{"compound": "rearranged form of fluorinated wurtzite ZnO(10-10), with F", "system": "recoil ejection of F from the surface, kick 25° from the outward normal at a random open azimuth to the F atom, which has 2 F-Zn bonds to the surface and is outermost, 1.34 nm² cell at 0 K", "method": "DFT (r2SCAN)", "⟨d(F-Zn)⟩ to the surface before the kick [Å]": 1.94, "initial Bader charge of the F recoil atom [e]": -0.74, "mean Bader charge on the bonded Zn neighbors before the kick [e]": 1.42}